DFT results

Task: estimate the SOGGA result for AlAs3In3N (R3m) (remark: doubtful: it includes the strain energy of another functional's geometry).
Answer: formation energy per atom 0.05 eV/atom

Q: What does r²SCAN+rVV10 give for Se8WZr3 (R-3m)?
A: The formation energy per atom is -1.19 eV/atom.

Q: What does DFT (r2SCAN) give for BiIn3Ni2 (Fmm2)?
A: The formation energy per atom is -0.05 eV/atom.

Q: What does hybrid DFT (HSE06) give for C4Hf5O (Immm)?
A: The formation energy per atom is -1.42 eV/atom.

Q: What does hybrid DFT (HSE06) give for SSeSnZn (Pmmn) (remark: doubtful: it includes the strain energy of another functional's geometry)?
A: The formation energy per atom is -0.43 eV/atom.

Q: What does DFT (PBEsol) give for Ag2LiSbTe4 (I-42m)?
A: The formation energy per atom is -0.13 eV/atom.

Task: estimate the DFT (LDA) result for InNiSb (F-43m).
Answer: formation energy per atom -0.11 eV/atom

Task: estimate the DFT (r2SCAN) result for Cu2PbSe4Zn (I-42m).
Answer: formation energy per atom -0.42 eV/atom